Crystal, Symmetry, Theory, Remark, E_form [eV atom⁻¹], measured
Al2 Co3 Ti1, No. 123, PBEsol, -, -0.6, -
InGaAl3N5, Imm2, revTPSS, doubtful: it includes the strain energy of another functional's geometry, -0.9, -
Bi3 Fe2 Ni2 Sb1 Zr4, No. 5, PET-OMat-S (machine-learned potential), -, -0.4, -
LaWN3 (lanthanum tungsten nitride), No. 26, SevenNet-l3i5 (machine-learned potential), -, -1.1, -
B2 In1 N4 Sc1, No. 121, rVV10, doubtful: it includes the strain energy of another functional's geometry, -0.4, -
In1 Pt1 Ti1 Zn1, No. 216, HSE06, -, -0.5, -
Hf3 N1 Ni1, No. 63, PBEsol, -, -1.1, -
α-trizinc divanadate, -, r²SCAN+D3(BJ)-ATM, -, -2.2, -
Ge1 Hf2 Nb2 Si1, No. 99, optB86b-vdW, -, -0.3, -
Al3B2Sb5, R3m, PET-MAD-S 1.6 (machine-learned potential), -, 0.2, -
AlSb (aluminium antimonide), No. 194, PBEsol+D3, -, 0.0, "AlSb (zincblende, F-43m): formation enthalpy = -50.2 kJ/mol (300 K)"
TiSe2Cl2, P-1, r²SCAN+D3(BJ), -, -1.3, -
Ag1 Ga1 O4 Sn1, No. 82, rVV10, -, -1.3, -
ThOHF, R-3m, r²SCAN+D3(BJ), -, -3.0, -
LaO (lanthanum monoxide), No. 217, r²SCAN+D4, -, -3.0, -
ordered Cd0.75Zn0.25Pt, No. 139, PET-OMAD-S (machine-learned potential), -, -0.4, -
Cu2 Ge1 Sn1 Te4, No. 121, MACE-MPA-0 (machine-learned potential), -, -0.1, -
Ni1 O6 Se1 Sr1, No. 149, LDA, -, -1.6, -
C1 Hf1 N2 Nb2, No. 107, optB88-vdW, -, -1.3, -
PtAu2Al, I-4m2, r2SCAN, -, -0.4, -
Cd2 Mg1 S2 Se1, No. 44, PBEsol, -, -0.9, -
NaBiS2 (sodium bismuth disulfide), No. 160, PET-OMAD-S (machine-learned potential), -, -0.7, -
Sn2 W1, No. 140, HSE06, -, 0.2, -
PbAs2S4, R-3m, r²SCAN+rVV10+SOC, -, -0.2, -
Cd1 Cu1 Sb4 Sn2, No. 82, HSE06, -, 0.0, -
Ag1 F5 Rb1, No. 12, r2SCAN, -, -1.7, -
Au1 In3, No. 25, r2SCAN, doubtful: it includes the strain energy of another functional's geometry, 0.0, -
As4 Ga1 P1 Sb4, No. 160, BEEF-vdW, doubtful: it relaxed to a cell whose proportions differ from the given one's by over 8%, 0.0, -
Cl6 Os1 Tl1, No. 166, AM05, doubtful: it includes the strain energy of another functional's geometry, -0.5, -
Heusler YPd2In, -, PBEsol, -, -0.8, -
Ti4GaC2Se, P-6m2, SevenNet-l3i5 (machine-learned potential), -, -1.0, -
Au2 S3 Si1, No. 9, r²SCAN+rVV10, -, -0.3, -